DFT results

At the HSE level, the (110) surface of KHS in Pmc21 (4.1 Å film) shows a calculated band gap of 3.85 eV. At the MS0 level, the FrRbO4(010) surface in C2/m (slab thickness = 8.5 Å) shows a calculated band gap of 0.00 eV. At the HSE level, Nb5W3 in P4/mmm shows a calculated band gap of 0.00 eV. At the HSE06+D3(BJ) level, Hf2SeS3 in Pm shows a calculated band gap of 1.26 eV. At the HSE level, the In2Ga2P3As(11-20) surface in P3m1 (slab thickness = 4.0 Å) shows a calculated band gap of 2.63 eV. According to HSE, the HfCoSi2(001) surface in Cmcm (slab thickness = 5.8 Å) has a calculated band gap of 0.00 eV. At the HSE level, the La5YAg4(110) surface in P4/mmm (slab thickness = 5.3 Å) shows a calculated band gap of 0.00 eV. According to r²SCAN, CaAg2GeS4 in I222 has a calculated band gap of 0.66 eV. At the HSE level, the (100) surface of TaIrNiZn in I-4m2 (5.8 Å film) shows a calculated band gap of 0.00 eV. According to DFT-LDA, a 2D slab of ZrVSe4 in P2/m (layer count 2) has a calculated band gap of 0.00 eV. At the r²SCAN level, GdFe2B2 in I4/mmm shows a calculated band gap of 0.00 eV. According to HSEsol, the Pd3PtGe2(001) surface in C2/c (slab thickness = 7.6 Å) has a calculated band gap of 0.00 eV.